Calculated properties

At the r2SCAN on r2SCAN+rVV10 geometries level, a free-standing (110) film of 8 cation layers cut from tetragonal (P42/nmc) Hf0.5Zr0.5O2 (indexed on a 3.6 × 3.6 × 5.2 Å cell, Hf and Zr in alternate planes, with 2 H2O taken up on each face per 26 Å² cell) (remark: the same calculation in r2SCAN+rVV10 missed its lab check; it may have no barrier to the lower form; only metastable) shows a specific surface energy (mean of both faces, relative to the crystal and free H2O at 0 K) of -0.3 J/m^2 and a binding energy per adsorbed H$_{2}$O relative to the pristine film (negative for favorable binding) of -1.667 eV.
At the one-shot HSE06 on r2SCAN+rVV10 orbitals and geometries level, a (001) slab in vacuum with 6 cation layers cleaved from bulk θ-Al$_{2}$O$_{3}$ (space group C2/m) (indexed on a 11.8 × 2.9 × 5.6 Å cell, 2×1 cell, with 2 × (O replaced by NH) on each face per 34 Å² cell) (remark: not checked against measurements) shows a specific surface energy (mean of both faces, relative to the crystal and free NH3 and H2O at 0 K) of 2.5 J/m^2, an energy relative to the bulk α (corundum, R-3c) phase and free NH3 and H2O at 0 K of 489.8 meV per cation, an energy of the crystal that it was cut from relative to the bulk α (corundum, R-3c) phase of 45.1 meV per cation and an energy of reaction of the bare film with NH$_{3}$ to release H$_{2}$O, per O replaced by NH (exothermic if negative) of 0.160 eV.
At the one-shot HSE06 on r2SCAN+rVV10 orbitals and geometries level, an M-phase (P21/c) ZrO$_{2}$ (001) film with 3 layers of metal ions and vacuum on both sides (zero adsorbate coverage) (remark: not checked against measurements; it may have no barrier to the lower form; only metastable) shows a specific surface energy (mean of both faces) of 1.7 J/m^2 and an energy above the bulk monoclinic (P21/c) polymorph of 936.5 meV per cation.
At the HSE06 on r2SCAN+rVV10 geometries level, an unsupported 8-cation-layer (101) slab cleaved from ferroelectric o-HfO$_{2}$ (Pca21) (substitutional N (positive side) and F (negative side) on O sites, 1 of each per 36 Å², polar c-axis) (remark: not checked against measurements) shows a specific surface energy (mean of both faces, relative to the crystal and free HF and NH3 and H2O at 0 K) of 1.8 J/m^2, an energy relative to the bulk monoclinic (P21/c) phase and free HF and NH3 and H2O at 0 K of 581.3 meV per cation, a relative energy of the parent bulk polymorph, referenced to bulk monoclinic P21/c of 72.4 meV per cation, an energy change from the bare film (per pair of charges put on the faces, taking up HF and NH3 and giving off H2O, negative if favorable) of -0.596 eV, an E$_{vac}$(P+ face) − E$_{vac}$(P− face) of -0.73 eV and an IE shift vs. bare film (from bulk E$_{v}$, avg. of both faces) of 0.46 eV.
According to r2SCAN+rVV10, a Pbcn TiO$_{2}$ (110) slab model (α-PbO$_{2}$ prototype, 4 cation layers, no substrate) (indices in the a, b, c = 4.5, 5.5, 4.9 Å setting, adsorbate-free) (remark: not checked against measurements) has a specific surface energy (mean of both faces) of 1.4 J/m^2 and a size of the vacuum-level shift from one face to the other of 0.00 eV.